Computed values

[r2SCAN+rVV10] MgZrTe3 (P2/m): formation energy from the elements = -0.95 eV/atom
[r2SCAN+rVV10] VSbF8 (#1): formation energy from the elements = -2.79 eV/atom
[r2SCAN] GaHfF7 (#14): formation energy from the elements = -3.55 eV/atom
[r2SCAN] Ta2VN5 (C2/m): formation energy from the elements = -1.10 eV/atom
[r2SCAN] InGaO (#14): formation energy from the elements = -1.17 eV/atom
[r2SCAN] Nb3CoC3 (#123): formation energy from the elements = -0.53 eV/atom
[HSEsol] LiLaSe2 (#166): formation energy from the elements = -1.93 eV/atom
[r2SCAN+rVV10] MnSb2Se5 (#11): formation energy from the elements = -0.33 eV/atom
[r2SCAN+U] LuVO3 (Pnma): formation energy from the elements = -3.25 eV/atom
[r2SCAN+rVV10] Mg2WSe5 (#2): formation energy from the elements = -0.90 eV/atom
[r2SCAN+rVV10] Li2YbGeS4 (I-42m): formation energy from the elements = -1.37 eV/atom
[r2SCAN] LiTiO2 (Cm): formation energy from the elements = -2.85 eV/atom
[r2SCAN] Li2ZnGe (#216): formation energy from the elements = -0.36 eV/atom
[r2SCAN] Al4SiC2 (#166): formation energy from the elements = -0.02 eV/atom
[r2SCAN+rVV10] CuInO(AsO4) (P-1): formation energy from the elements = -1.40 eV/atom
[HSE06] Ra2ThO4 (Pbam): formation energy from the elements = -3.07 eV/atom
[r2SCAN+U] Mg3RuO5 (#67): formation energy from the elements = -2.38 eV/atom
[r2SCAN] CsSnAs (#186): formation energy from the elements = -0.48 eV/atom
[r2SCAN+U] WB2O5 (#14): formation energy from the elements = -2.33 eV/atom
[r2SCAN] TcSi2 (#139): formation energy from the elements = -0.35 eV/atom
[r2SCAN] AgTiVO5 (#33): formation energy from the elements = -2.36 eV/atom
[r2SCAN] BaGeO2 (#2): formation energy from the elements = -2.29 eV/atom
[r2SCAN] Co2NbSi (Cmc21): formation energy from the elements = -0.38 eV/atom
[r2SCAN] Sc5Pt2Sb (#140), spin polarisation off: formation energy from the elements = -1.04 eV/atom